Calculated properties

Formula	Space group	Theory	Remark	Result
PtHfBa2O6	Fm-3m, no. 225	DFT-PBEsol	-	static k value 19.1
tetragonal SiS2	I-42d, no. 122	PBEsol on HSE06 bands + SOC	-	mobility of holes parallel to the basal plane at T = 300 K 23.11 cm² V⁻¹ s⁻¹; μh along c at 300 K 22.85 cm² V⁻¹ s⁻¹; hole mobility at 300 K averaged over directions in the strained plane 22.98 cm² V⁻¹ s⁻¹; 300 K hole mobility in the direction normal to the strained plane 23.11 cm² V⁻¹ s⁻¹
NaO3	P2_1, no. 4	DFT (r2SCAN)	doubtful: the differences between the cells may be largely numerical noise or rounding; without LO-TO splitting	highest optical phonon frequency at Γ 1084 cm-1
Pb3CdSe2Te2	R3m	RS-DDH	-	calculated min. direct gap 0.971 eV